Calculated properties

formula & space group & case & method & remark & apparent charge-carrier density from the modulus of the mean Hall constant at 295 K [×10²² cm⁻³] & Hall mobility μH at 295 K per nanometer of mean free path [cm² V⁻¹ s⁻¹] \\
\hline
BaOs4Sb12 & Im-3 & r2SCAN structure & LAK + Boltzmann transport with a constant mean free path & the same calculation in r2SCAN missed its lab check & 1.09 & 1.73 \\
cubic Ga12PtY4 & Im-3m & geometry optimized at the r²SCAN level & r2SCAN + spin-orbit coupling + Boltzmann transport with a constant mean free path & the same calculation in r2SCAN missed its lab check & 2.24 & 1.00 \\
tetragonal TlTe & I4/mcm & geometry optimized at the r²SCAN level & LAK + Boltzmann transport with a constant mean free path & the same calculation in r2SCAN missed its lab check; without dispersion, so weakly bound layers or chains may lie too far apart; so anisotropic that a polycrystal's value can lie far from the mean & 0.227 & 4.87 \\
purple plague (AuAl2) & Fm-3m & r2SCAN structure & LAK + Boltzmann transport with a constant mean free path & the same calculation in r2SCAN missed its lab check & 3.17 & 1.93 \\